Computed values

a-SiO2 functionalized with OH at 4.1 groups/nm², surface O atom (bonded to Si, and to Mg of the adsorbate; 2.0 Å below the adsorbate-free surface's top heavy atom) beside the adsorbed product of the step O-H* + O-Mg(C5H5)* → (O)2Mg* + CpH (earlier: MgCp2 binds at O-H and loses Cp as CpH), coverage = 0.69/nm2
functional: r2SCAN ΔSCF on r2SCAN+rVV10 geometries
remark: its lab check passed, but had no case like this; one small patch, and a learned potential made the glass; the surface is metastable, as it has a lower form; the product may have lower forms
E_B(O 1s) (adsorbate-free surface E_vac = 0, calibrated to one experimental line): 535.90 eV
O 1s CLS relative to the substrate component: -2.30 eV
initial-state contribution to the O 1s core-level shift relative to the substrate peak: -2.10 eV
relaxation contribution to the O 1s chemical shift with respect to the substrate peak: -0.20 eV